First-principles data

compound, space group, case, theory, remark, result
thortveitite (scandium disilicate), -, "Nb_{Si} center, 1 of 8 replaced", vdW-DF, -, total spin magnetic moment of the cell 1 μ_B; largest local magnetic moment (spin contribution) 0.596 μ_B
AgGaTe2, I-42d, "Fe substituting for Ag, 1 in 8", PBEsol, -, total spin magnetic moment of the cell 3.074 μ_B; largest local magnetic moment (spin contribution) 2.688 μ_B
Cs4SSe, R-3m, "P substituting for S, 1 in 4", PBEsol, -, total spin magnetic moment of the cell 1 μ_B; largest local magnetic moment (spin contribution) 0.266 μ_B
rhombohedral BiO6ScZn2, R3, "In_{Zn} center (site 2 of 2), 1 of 8 replaced", r2SCAN, doubtful, total spin magnetic moment of the cell 0.343 μ_B; largest local magnetic moment (spin contribution) 0.018 μ_B
tetragonal NiPt6W, P4/mmm, "V_{Pt}[0] center (next to 8 Pt and 4 W), 32-atom supercell", vdW-DF, doubtful, total spin magnetic moment of the cell 1.511 μ_B
NiO, R-3m, "As substituting for O, 1 in 14", BEEF-vdW, doubtful, total spin magnetic moment of the cell 0.070 μ_B; largest local magnetic moment (spin contribution) 1.338 μ_B
trigonal AlN3ScY, P3m1, "V_{N}[0] center (site 2 of 6), 48-atom supercell", DD-r2SCANH, doubtful, total spin magnetic moment of the cell 0.500 μ_B; largest local magnetic moment (spin contribution) 0.021 μ_B
trigonal S6TiZr2, P-3m1, "V_{S}[0] center (site 2 of 3), 36-atom supercell", r2SCAN+D3(BJ), "doubtful: the moment doesn't fit the electron count, so bands are partly filled on this k-mesh", total spin magnetic moment of the cell 1.778 μ_B; largest local magnetic moment (spin contribution) 0.196 μ_B
tetragonal Cl5Fr2MoO, I4mm, "Cl_{i}[0] center, 36-atom supercell", SOGGA, "doubtful: the moment doesn't fit the electron count, so bands are partly filled on this k-mesh", total spin magnetic moment of the cell 3.28 μ_B; largest local magnetic moment (spin contribution) 0.690 μ_B
monoclinic N3Sr2Ta, C2/c, "Se_{N} center (site 1 of 4), 1 of 12 replaced", PBEsol, -, total spin magnetic moment of the cell 0.938 μ_B; largest local magnetic moment (spin contribution) 0.169 μ_B
rhombohedral Br6PbRb4, R-3c, "In_{Pb} center, 1 of 4 replaced", r2SCAN+rVV10, -, total spin magnetic moment of the cell 1 μ_B; largest local magnetic moment (spin contribution) 0.388 μ_B
hexagonal CaMo6Te6, P-6, "Te_{i}[0] center, 26-atom supercell", PBEsol, "doubtful: the moment doesn't fit the electron count, so bands are partly filled on this k-mesh", total spin magnetic moment of the cell 0.744 μ_B; largest local magnetic moment (spin contribution) 0.266 μ_B